Within DFT-HSE06, F on As's site in zinc-blende GaAs (space group F-43m) (net spin 0 μB at charge +2 and 1 μB at charge +1) (remark: one charge is never the lowest (negative U)) is found to have a trap level E_t − E_v (+1/+2) of 0.79 eV and a trap depth E_c − E_t (+1/+2) of 0.56 eV.